DFT results

* Mn3Fe2Co2 (space group Fmmm), at 3 GPa: r2SCAN mean atomic volume 13 Å^3/atom
* GeIBr2 (space group C2/m): HSE06+D3 electron effective mass 1.02 m0